DFT results

When the loss of one H atom from adsorbed CH3C to the Rh(111) surface, leaving CH2C* and H* is calculated with r2SCAN+rVV10//rev-vdW-DF2 (remark: the same calculation in rev-vdW-DF2 missed its lab check; the slab's lower magnetic state isn't used), the E_TS − E_IS, with the adsorbed reactant as initial state is 0.82 eV.
When the elementary step SiHOC(CF3)(CHC(CF3)(O))* → SiH* + hfac* over Ir(211) (hfac: hexafluoroacetylacetonate) is calculated with r2SCAN+rVV10//rev-vdW-DF2 (remark: the same calculation in rev-vdW-DF2 missed its lab check), the E_TS − E_IS, with the adsorbed reactant as initial state is 0.78 eV.
We ran r2SCAN+rVV10//rev-vdW-DF2 on cleavage of hydrogen from surface-bound SiH3Br, with SiH2Br and H both staying adsorbed, on tetragonal MoSi2(112) terminated by silicon (remark: the same calculation in rev-vdW-DF2 missed its lab check) and found that its E_TS − E_IS, with the adsorbed reactant as initial state is 0.37 eV and its E_TS relative to the gas-phase reactant is -0.04 eV.
When the surface reaction SiIN(C(CH3)(NCH3))(CH3)(ads) → Me-amd(ads) + SiI(ads) on RuSi(110) (CsCl structure type, Ru/Si termination) (Me-amd: N,N'-dimethylacetamidinate) is calculated with rev-vdW-DF2 (remark: this method missed its lab check; the saddle has no imaginary mode on a rigid slab), the E_TS − E_IS, with the adsorbed reactant as initial state is 0.45 eV.
We ran rev-vdW-DF2 on the reaction Ti(CH3CH(CH3)O)3(CH3C(CH3)O)* → Ti(CH3CH(CH3)O)3* + CH3C(CH3)O* on Si-terminated C54-TiSi2(111) (remark: this method missed its lab check) and found that its E_TS − E_IS, with the adsorbed reactant as initial state is 0.75 eV.
We ran r2SCAN+rVV10//rev-vdW-DF2 on the reaction Ti(CH3)2* → Ti(CH3)* + CH3* on Al-terminated Al3Ti(110) (remark: the same calculation in rev-vdW-DF2 missed its lab check) and found that its E_TS − E_IS, with the adsorbed reactant as initial state is 0.95 eV.
We ran RPBE//rev-vdW-DF2 on *CHCCH → *CHC + *CH on the Al-terminated (100) facet of RuAl and found that its E_TS − E_IS, with the adsorbed reactant as initial state is 1.65 eV.
When the reaction CH2N* → HCN* + H* on Si-terminated tetragonal WSi2(112) is calculated with r2SCAN+rVV10//rev-vdW-DF2 (remark: the same calculation in rev-vdW-DF2 missed its lab check; the barrier may be too low, as DFT didn't follow the whole path), the E_TS − E_IS, with the adsorbed reactant as initial state is 1.43 eV.